Calculated properties

4H-SiC in P6_3mc, Sb_C, 4H polytype, neutral defect on the hexagonal C site with 1 unpaired electron, orientational average by r2SCAN + T-matrix and Boltzmann transport (remark: this method missed its lab check; leaves out scattering by the defect's spin or reorientation) → κ_lat(300 K) at a defect concentration of 1×10¹⁷ cm⁻³ 422 W m⁻¹ K⁻¹, lattice component of the thermal conductivity at 300 K with 1 × 10¹⁸ defects per cm³ 388 W m⁻¹ K⁻¹, lattice thermal conductivity at 300 K for a defect concentration of 1 × 10¹⁹ cm⁻³ 296 W m⁻¹ K⁻¹, κL at 300 K with 1 × 10²⁰ defects/cm³ 145 W m⁻¹ K⁻¹
hydroxylated α-cristobalite SiO2(101) (single silanols, 4.9 OH/nm²), band of the antisymmetric C-H stretch of CH3 bonded to C (2 modes per cell) at the reacting site after the step O-H* + Ru(EtCp)(dmpd) → O-Ru(EtCp)* + Hdmpd (dmpd = 2,4-dimethylpentadienyl), 1.6 nm² per periodic cell by DFT (PBEsol) (remark: the product may have lower forms) → mean length of the bonds involved in the stretch 1.103 Å
bare (100) face of TiN, surface Ti atom (bonded to H and 5 N; 0.1 Å above the adsorbate-free surface's top heavy atom) beside reacted HF (split into F (on Ti) and H (on Ti)), adsorbed at a surface density of 0.86 × 10¹⁴ per cm² by r2SCAN ΔSCF on r2SCAN+rVV10 geometries (remark: its lab check passed, but had no case like this; other products may be lower) → Ti 2p3/2 CLS relative to the substrate component 0.31 eV, ΔBE_initial(Ti 2p3/2) vs. substrate peak 0.24 eV, ΔBE_final(Ti 2p3/2) vs. substrate peak 0.07 eV
an isolated pair of neutral Cu and Zr atoms, lowest electronic state found, classical scattering by the repulsive part of the potential, by centre-of-mass energy by scalar-relativistic MP2 (remark: not checked against measurements; less sure, as one determinant describes the pair poorly) → cross section for momentum transfer at an energy of 100 eV 3.83 Å², cross section for momentum transfer at an energy of 300 eV 2.42 Å², cross section for momentum transfer at an energy of 1000 eV 1.38 Å², cross section for momentum transfer at an energy of 3000 eV 0.735 Å²
a-In–Ga–Zn–O with cation ratio In:Ga:Zn = 10:1:1, O atom (bonded to 3 In; 4.00 Å from the defect) at an O vacancy (charge 0; the missing O was bonded to 2 In and 1 Ga; nearest metals Ga at 1.8 Å, In at 2.1 Å, In at 2.6 Å, In at 3.1 Å and In at 3.2 Å) by DFT (r2SCAN) (remark: such values missed their lab check; a learned potential made the glass; it may ionize in a larger cell; the sign means little, as η is near 1) → C_Q(¹⁷O) 2.85 MHz, quadrupolar asymmetry parameter ηQ 0.90
Hf(NMe2)4 adsorbed on hydroxylated β-Ga2O3(010), with 5.8 terminal OH and 5.8 bridging OH per nm², molecular adsorption, coverage 0.73 nm⁻² by HSE06-D3//r2SCAN+rVV10 (remark: not checked against measurements; at best metastable, as a reacted form is lower in r2SCAN+rVV10) → Ead (negative values indicate attraction to the surface) -1.69 eV
zinc-blende BN, B_i, most stable geometry for each charge state by DD-r2SCAN (remark: not checked against measurements) → relaxation volume in charge state 0 12.4 Å³, minimum dE_f/dε over defect orientations for biaxial tensile strain in the (001) plane, charge state 0 -596 meV/%, upper bound over defect orientations of the formation energy change per unit tensile biaxial strain in the (001) plane, defect charge 0 -308 meV/%, dE_f/dε for uniaxial stress ∥ [110] (ε > 0 in tension, q = 0, min. over orientations) -301 meV/%, strain derivative of the defect formation energy for uniaxial stress along [110] (tensile strain positive), charge state 0, maximum over defect orientations -111 meV/%
the gas-phase ion-pair formation e⁻ + GeMe3(acac) → GeMe2(acac)⁺ + CH3⁻ + e⁻, acac: acetylacetonato by PBE0-D3(BJ)//ωB97X-D3(BJ) (remark: not checked against measurements) → thermochemical threshold Eth(0 K) 7.52 eV
glassy InGaZnO4, Zn atom (bonded to 5 O; to 6 O without the defect; 2.90 Å from the defect) at interstitial H (charge -1; as H on metal; nearest metals Zn at 1.7 Å, In at 2.1 Å, Zn at 2.9 Å, Ga at 3.0 Å and In at 3.2 Å) by DFT (r2SCAN) (remark: such values missed their lab check; a learned potential made the glass; usually not the lowest form at this charge; includes a lasting rearrangement of the glass) → ⁶⁷Zn NMR quadrupolar coupling parameter C_Q 19.0 MHz, quadrupolar asymmetry parameter ηQ 0.58
a 6-atom Bi cluster on Ru(0001), with a quarter layer of O in hcp hollows (2×2), lowest heaped or upright form by r2SCAN+rVV10 (remark: the slab's magnetism may be an artefact) → shortest intracluster Bi–Bi distance 3.17 Å, shortest distance to a surface O atom 2.70 Å, net Bader charge of the cluster 1.50 e, sum of the Hirshfeld spin moments of the cluster atoms 0.0 μB, adhesion energy relative to the free cluster frozen in its supported geometry (positive = bound) 11.69 eV
one W atom adsorbed on 4% biaxially tensile-strained free-standing pristine graphene by RPBE on r2SCAN+rVV10 geometries (remark: not checked against measurements; assumes that the spin changes freely) → out-of-plane migration barrier through the layer from the landing site 3.78 eV
H adlayer on the Mo(110) surface, slab cell with a surface area of 1.12 nm² by optB88-vdW//rev-vdW-DF2 → E_form per adsorbate (mean, 0.9 nm⁻², H2(g) reference) -0.67 eV, E_form per adsorbate (mean, 2.7 nm⁻², H2(g) reference) -0.69 eV, E_form per adsorbate (mean, 5.3 nm⁻², H2(g) reference) -0.68 eV, E_form per adsorbate (mean, 8.0 nm⁻², H2(g) reference) -0.70 eV, E_form per adsorbate (mean, 10.7 nm⁻², H2(g) reference) -0.69 eV, E_form per adsorbate (mean, 14.3 nm⁻², H2(g) reference) -0.68 eV